- As substituting for Si at the Σ7 (321)[-111] symmetric tilt grain boundary in diamond-cubic Si, substituting on the most open Si site, charge 0, one solute atom per 1.66 nm²: DFT-r2SCAN (remark: not checked against measurements; a carrier is delocalized, so it depends on the cell's size) energy of the segregated solute minus that of the solute on a substitutional site in bulk Si -0.42 eV